DFT results

At the PBEsol level, Ni$_{3}$Ta$_{3}$GeSi$_{2}$ (P$\bar{6}$2m) (pressurized to 12 GPa) shows a density of states within about 0.2 eV of the Fermi level of 0.736 states/eV per atom.
At the PET-OMAD-S (machine-learned potential) level, SnGe$_{2}$ (Pnnm) (remark: doubtful: it relaxed to a cell whose proportions differ from the given one's by over 8%; without LO-TO splitting) shows a top optical phonon of 212 cm-1.
At the HSE06 level, Al$_{5}$BN$_{6}$ (P3m1) shows a calculated band gap of 5.5 eV.
At the HSE06 level, InGe$_{2}$SbTe$_{5}$ (P3m1) shows a calculated smallest direct gap of 0.811 eV.
At the PBEsol level, NbTiC$_{2}$ (P4/mmm) shows an elastic constant C13 of 122.4 GPa, an elastic constant C33 of 644.8 GPa, an elastic constant C44 of 185.2 GPa, a Poisson's ratio (Hill average) of 0.209, a longitudinal speed of sound in a polycrystal of 9.434 km/s and a transverse speed of sound in a polycrystal of 5.719 km/s.
According to LDA, a 2D sheet of GaTlS$_{2}$ (remark: doubtful) has an ionization energy of 6.7 eV.
At the PBE level, TaPtS2Se2 (P-3m1) (-1% biaxial strain in the (0001) plane) shows a density of states within about 0.2 eV of the Fermi level of 0.332 states/eV per atom.
At the LDA level, ZrO$_{2}$ (Pca2$_{1}$) (remark: doubtful: it includes the strain energy of another functional's geometry) shows an energy of formation of -3.9 eV/atom. Experiment gives ZrO2 (phase not stated) a formation enthalpy of -1101.3 kJ/mol (298 K).
At the HSE06@PBE level, MgGeO$_{2}$ (C2/m) shows a calculated smallest direct gap of 3.929 eV.
According to PBEsol, TiPt3Al8 (C222) (on the lattice of TiCu3Al8) has a mean distance to the nearest neighbour of 2.568 Å and a mean distance from the Pt site to its 10 nearest neighbours of 2.591 Å.
At the PBE+D3(BJ) level, ZrHf$_{3}$S$_{8}$ (C2/m) (uniaxial strain ∥ [001]: +3%, transverse dimensions constant) shows a calculated smallest direct gap of 0.900 eV.
At the revPBE level, GaN (P-6m2) (remark: doubtful: it includes the strain energy of another functional's geometry) shows an energy relative to the wurtzite structure of 950.4 meV/atom.